MoNbS2Se2 (P-6m2), neutral Se vacancy, 24-atom cell, from the pure elements | vdW-DF-C09 (remark: doubtful: it includes the strain energy of another functional's geometry) | energy of formation 2.42 eV
ordered Sc$_{0.5}$In$_{0.5}$N (R-3m, #166), neutral N vacancy defect, vs. pure elements, 28 atoms/cell | RPBE (remark: doubtful: it includes the strain energy of another functional's geometry) | energy of formation 2.78 eV
ScAlO$_{3}$ (scandium aluminum oxide) (R3c, #161), neutral antisite Al on the Sc sublattice, vs. pure elements, 40 atoms/cell | LAK (remark: doubtful: it includes the strain energy of another functional's geometry) | energy of formation 1.73 eV
Ga$_{6}$P$_{5}$As (P3m1, #156), neutral P vacancy defect (site 2 of 5), vs. pure elements, 36 atoms/cell | DFT-PBEsol (remark: doubtful) | energy of formation 3.32 eV
In$_{3}$AlGa$_{2}$P$_{3}$As$_{3}$ (P31m, #157), neutral antisite P on the As sublattice (next to 1 Al and 3 In), vs. pure elements, 36 atoms/cell | DFT-r2SCAN (remark: doubtful: it includes the strain energy of another functional's geometry) | energy of formation -0.10 eV
6H-ZnS (P63mc), neutral S interstitial, 36-atom cell, Zn-rich | PET-MAD-S 1.6 (machine-learned potential) | energy of formation 4.37 eV
beta-Ge3N4 (P63/m), neutral N interstitial, 28-atom cell, Ge-rich | DFT-PBEsol | energy of formation 4.86 eV
intermetallic MnGa$_{4}$ (Im-3m, #229), neutral Mn vacancy defect, manganese-rich, 30 atoms/cell | SCAN (remark: doubtful: it includes the strain energy of another functional's geometry) | energy of formation 2.84 eV
Ta$_{6}$CN$_{2}$ (P-31m, #162), neutral Ta vacancy defect, vs. pure elements, 27 atoms/cell | DFT-r2SCAN (remark: doubtful: it includes the strain energy of another functional's geometry) | energy of formation 3.44 eV
MnAu2Al (Fm-3m), neutral Au-on-Al antisite, 32-atom cell, from the pure elements | PET-OMat-S (machine-learned potential) | energy of formation 0.72 eV
In3As2Sb (I-4m2), neutral As interstitial, 30-atom cell, from the pure elements | optB88-vdW (remark: doubtful: it includes the strain energy of another functional's geometry) | energy of formation 2.77 eV
Ca$_{2}$GeO$_{4}$ (P2$_{1}$/c, #14), neutral antisite Ge on the Ca sublattice (site 2 of 2), vs. pure elements, 28 atoms/cell | PBE+D3(BJ) (remark: doubtful: it includes the strain energy of another functional's geometry) | energy of formation 5.01 eV